First-principles data

crystal  theory  remark  result
reaction Ti(CH3)2Cp2* + H* → Ti(CH3)Cp2* + CH4* on Si-terminated C54-TiSi2(111)  rev-vdW-DF2  -  Ti-C bond length in the transition state (breaking bond) 2.47 Å; C-H bond length in the transition state (forming bond) 1.59 Å; absolute value of the transition-state imaginary frequency, frozen slab 1016 cm⁻¹; net adsorbate charge at the transition state from Bader analysis -0.03 e; ΔE_ZPE‡ for the forward reaction -0.02 eV
reaction TiCpCl3* + H* → TiCl3* + CpH* on Si-terminated TiSi(210) (axes b < c < a)  rev-vdW-DF2  the saddle is only one stage's, and another may be higher; a lower path, on which other bonds change too, may exist; a much lower path may exist; DFT didn't follow the whole path  Ti-C bond length in the transition state (breaking bond) 2.35 Å; C-H bond length in the transition state (forming bond) 1.52 Å; absolute value of the transition-state imaginary frequency, frozen slab 966 cm⁻¹; net adsorbate charge at the transition state from Bader analysis -1.01 e; ΔE_ZPE‡ for the forward reaction -0.12 eV
the reaction Ti(CH3)(Cp)* → Ti(Cp)* + CH3* on N/Ti-terminated TiN(100)  rev-vdW-DF2  the saddle has no imaginary mode on a rigid slab  Ti-C bond length in the transition state (breaking bond) 3.27 Å; net adsorbate charge at the transition state from Bader analysis 0.11 e; ΔE_ZPE‡ for the forward reaction -0.01 eV
decomposition of surface-bound Ti(CH3) to Ti* and CH3* on Al-terminated Al3Ti (110)  rev-vdW-DF2  -  Ti-C bond length in the transition state (breaking bond) 3.73 Å; absolute value of the transition-state imaginary frequency, frozen slab 75 cm⁻¹; net adsorbate charge at the transition state from Bader analysis -0.33 e; ΔE_ZPE‡ for the forward reaction -0.02 eV